Computed values

Q: What does HSE06 hybrid DFT give for interstitial H near the interface of amorphous Al2O3 on amorphous SiO2 (2.5 Å into the amorphous Al2O3 from interface 2, bonded to 1 O at charge +1, bonded to 2 Al at charge -1) (remark: one site in one model; a metastable level; this method missed its lab check)?
A: The ε(0/-1) − E_VBM, a-Al₂O₃ is 2.09 eV, the depth of the (0/-1) defect level below the conduction band edge of amorphous Al₂O₃ is 3.35 eV, the ε(0/-1) − E_VBM, a-SiO₂ is 2.57 eV and the depth of the (0/-1) defect level below the conduction band edge of amorphous SiO₂ is 4.90 eV.